First-principles data

Formula	Case	Method	Remark	Result
sp²-bonded amorphous BN	reaction B-N + NH3 → B-NH2 + H-N of one molecule with one B-N bond, breaking one 1.48 Å bond, chosen for its low saddle-point energy, between an attacked B with 3 N ligands and a leaving N linking 3 B at 102° and 143° to the bond	r2SCAN on r2SCAN+rVV10 geometries	barely checked against measurements; the glass is a bond-switching model; probably about 0.2 eV too low, to judge by coupled cluster on molecules; the highest of 2 saddles	transition-state energy (relative to the free gas and the empty glass) -0.82 eV; activation barrier (from the molecule's lowest state beside the bond) 0.24 eV
CH3CH2CH(ads) → CH3CH2C(ads) + H(ads) on TiN(100) with mixed N/Ti termination	-	harmonic transition-state theory on optB88-vdW//rev-vdW-DF2	the same calculation in rev-vdW-DF2 missed its lab check on barriers	log10 of the forward rate constant in s⁻¹ (200 °C) 4.2; log10 of the forward rate constant in s⁻¹ (300 °C) 5.7; log10 of the forward rate constant in s⁻¹ (400 °C) 6.8; log10 of the backward rate constant in s⁻¹ (300 °C, per site at unit coverages) 10.7
clean amorphous Al2O3	surface Al atom (bonded to 4 O; 1.8 Å below the surface's top heavy atom; one of 9 alike)	PBEsol ΔSCF on r2SCAN+rVV10 geometries	one small patch, and a learned potential made the glass	core-level Al 2p3/2 binding-energy shift (relative to the substrate's own line) 0.10 eV
intralayer Te interstitial in free-standing monolayer 2H-WTe2	-	dielectric-dependent range-separated hybrid r2SCAN	a charge is only barely stable; such values missed their lab check	transition level above valence band (+2/+1) 0.08 eV; transition level below conduction band (+2/+1) 1.82 eV; transition level relative to the vacuum level (+2/+1) -5.12 eV
an adlayer of Cp on Ru(10-15)	1.69 nm² cell	optB88-vdW//rev-vdW-DF2	not checked against measurements	mean formation energy per adsorbate (4.1 per nm², against CH4(g) and H2(g)) 4.45 eV
otherwise clean GaAs(110)	reaction AsH3(g) + CH3* → AsH2* + CH4(g) (exchange with a surface group; the molecule's H atom bonds to the surface group's C atom, and the rest of the molecule stays on the surface) at a surface Ga atom, a neighbouring As bears H, 1.35 nm² cell	transition-state theory on HSE06-D3(BJ)//r2SCAN+rVV10	not checked against measurements; the barrier may be largely the molecule's release from another site	log10 of the rate of crossing the barrier in s⁻¹ (from the gas at 1 Torr, per free site, 400 °C) -5.2; log10 of the rate of crossing the barrier in s⁻¹ (from the gas at 1 Torr, per free site, 550 °C) -3.9; log10 of the rate of crossing the barrier in s⁻¹ (from the gas at 1 Torr, per free site, 700 °C) -2.9; log10 of the rate constant of crossing the barrier in s⁻¹ (from the adsorbed state, 400 °C) -1.4; log10 of the rate constant of crossing the barrier in s⁻¹ (from the adsorbed state, 550 °C) 1.0; log10 of the rate constant of crossing the barrier in s⁻¹ (from the adsorbed state, 700 °C) 2.7
vacuum-separated Hf0.5Zr0.5O2 (001) slab containing 4 cation layers and constructed from the monoclinic structure (space group P21/c)	alternating Hf and Zr planes, bare surfaces	r2SCAN+rVV10	not checked against measurements	surface energy (mean of both faces) 1.89 J/m²; energy relative to the bulk monoclinic (P21/c) phase 785.8 meV per cation; energy of the crystal that it was cut from relative to the bulk monoclinic (P21/c) phase 0.4 meV per cation; magnitude of the difference between its faces' vacuum levels 0.05 eV
an O vacancy in a stack of amorphous Ta2O5 between TiN(001) electrodes with 5.2 more O per nm²	2.0 Å from the electrode's outer plane at interface 1, at a site bonded to 1 Ta + 1 Ti, 8.6×10¹³ per cm²	DFT-HSE06	one site in one model; not checked against measurements	formation energy at the electrode's Fermi level (against O2 molecules) 3.79 eV; scavenging energy to move this site's O into the electrode (negative if favourable) (on an inner site of the electrode's N, which is pushed towards the interface or into it) 4.02 eV; scavenging energy to move this site's O into the electrode (negative if favourable) (in a vacancy of N that the electrode already has) -0.48 eV; energy to move this site's O to the nearer interface (negative if favourable) 2.70 eV
monoclinic gallium oxide	nitrogen substituting for oxygen next to carbon substituting for oxygen, most stable configuration of each charge state	DFT-HSE06	not checked against measurements	lowest principal value of the elastic dipole (positive if it expands the crystal) (charge +1, Fermi level at the valence band top) -1.1 eV; middle principal value of the elastic dipole (positive if it expands the crystal) (charge +1, Fermi level at the valence band top) 9.8 eV; highest principal value of the elastic dipole (positive if it expands the crystal) (charge +1, Fermi level at the valence band top) 15.6 eV
Al/Ru-terminated RuAl(110) with one outermost Al atom replaced by Ti	-	RPBE on rescaled rev-vdW-DF2 geometries	the same calculation in rev-vdW-DF2 missed its lab check on pure metals	substitution energy (Ti taken from solid Ti, Al returned to solid Al) -0.27 eV; segregation energy (from the like site 4.2 Å deep, negative if this site is favored) 0.30 eV
Si-doped m-HfO2 (P21/c), 6.25 cat% Si	ε_xx = ε_yy = -1% referred to the polar phase's (111) plane, this phase's own lowest-energy orientation, one SQS realization, Hf30Si2O64	r2SCAN+rVV10	not checked against measurements; the monoclinic phase is strongly distorted	mean static permittivity (at fixed strain) 21.9; static permittivity normal to the film (at fixed strain, with its long axis at about 55° to the film's normal, its twofold axis at about 55° to the film's normal and the normal within its acute angle) 19.4; mean optical permittivity 4.49; lowest principal static permittivity (at fixed strain) 15.1; middle principal static permittivity (at fixed strain) 21.4; highest principal static permittivity (at fixed strain) 29.2
p(2×2) asymmetric-dimer model of clean Si(100)	one impact of a neutral 25 eV Ar atom, incident along the normal, on a line that passes 1.31 Å from Si 0.7 Å below the top and 0.90 Å from Si 1.4 Å below the top, slab at 0 K, depths below the host's highest atom, negative above it	r2SCAN molecular dynamics	one trajectory, not a mean	kinetic energy of the projectile (at 37.3 fs) 3.22 eV; kinetic energy of the projectile (at 63.4 fs) 0.86 eV; kinetic energy of the projectile (at 135 fs) 0.33 eV; kinetic energy of the projectile (at 219 fs) 0.74 eV; kinetic energy of the projectile (at 303 fs) 1.29 eV; kinetic energy of the projectile (at 351 fs) 1.34 eV